DFT results

- La/Na co-substituted Sr5Ti4O13 (Ruddlesden-Popper phase, 2 La and 2 Na replacing Sr in 2 f.u.), lowest arrangement found, stress-free, space group Cc, the ideal Ruddlesden-Popper cell's axes a ≤ b: DFT-PBEsol (remark: the same calculation in PBEsol on the r2SCAN+rVV10 structure missed its lab check; its symmetry isn't settled) high-frequency dielectric constant along a 5.71, high-frequency relative permittivity ε∞ in the b direction 5.71, clamped-ion dielectric constant in the c direction 5.18
- perovskite BaTiO3 with 1 Y substituting for Ti and 1 H interstitial per 8 formula units, lowest-energy config. found, stress = 0, SG P1, pseudocubic a ≤ b ≤ c: PBEsol on r2SCAN+rVV10 geometries (remark: this method missed its lab check) high-frequency dielectric constant along a 5.44, high-frequency relative permittivity ε∞ in the b direction 5.31, clamped-ion dielectric constant in the c direction 5.17
- perovskite BaTiO3 with 1 Sr for Ba and 1 Hf for Ti in 8 formula units, one quasi-random cell, stress-free, space group R3m, pseudocubic axes a ≤ b ≤ c: DFT-PBEsol (remark: the same calculation in PBEsol on the r2SCAN+rVV10 structure missed its lab check) high-frequency dielectric constant along a 5.73, high-frequency relative permittivity ε∞ in the b direction 5.73, clamped-ion dielectric constant in the c direction 5.73
- rutile-type TiO2–ZrO2 superlattice with (101) interfaces, m = 3 and n = 1 cation layers, stress σ = 0, SG P21/c, parent rutile basis: PBEsol on r2SCAN+rVV10 geometries (remark: this method missed its lab check; the rutile cell can't hold a distortion that may lower it) high-frequency dielectric constant along a 6.54, high-frequency relative permittivity ε∞ in the b direction 6.71, clamped-ion dielectric constant in the c direction 7.63
- anatase TiO2 with 1 In for Ti and 1 interstitial H in 16 formula units, lowest arrangement found, stress-free, space group Pm, the ideal anatase cell's axes a ≤ b: PBEsol on r2SCAN+rVV10 geometries (remark: this method missed its lab check) high-frequency dielectric constant along a 6.68, high-frequency relative permittivity ε∞ in the b direction 6.35, clamped-ion dielectric constant in the c direction 6.03
- rutile TiO2 codoped with 1 Y_Ti and 1 P_Ti per 16 f.u., energetically most favorable arrangement found, stress-free (P1), referred to the ideal rutile cell with a ≤ b: DFT (LDA) (remark: the same calculation in PBEsol on the r2SCAN+rVV10 structure missed its lab check; the rutile cell can't hold a distortion that may lower it) high-frequency dielectric constant along a 6.40, high-frequency relative permittivity ε∞ in the b direction 6.45, clamped-ion dielectric constant in the c direction 7.62
- Sr4Zr3O10 in the Ruddlesden-Popper structure, P21/c film, (001) orientation, biaxial strain of -2%, a ≤ b along the ideal Ruddlesden-Popper axes: PBEsol on r2SCAN+rVV10 geometries (remark: this method missed its lab check; the Ruddlesden-Popper cell can't hold tilts that may lower it) high-frequency dielectric constant along a 4.48, high-frequency relative permittivity ε∞ in the b direction 4.48, clamped-ion dielectric constant in the c direction 4.45
- rutile TiO2 codoped with 1 Zn_Ti and 1 W_Ti per 16 f.u., energetically lowest arrangement found, zero-stress geometry, Fmm2, a_rutile ≤ b_rutile (ideal rutile cell): PBEsol on r2SCAN+rVV10 geometries (remark: this method missed its lab check) high-frequency dielectric constant along a 7.22, high-frequency relative permittivity ε∞ in the b direction 7.22, clamped-ion dielectric constant in the c direction 8.37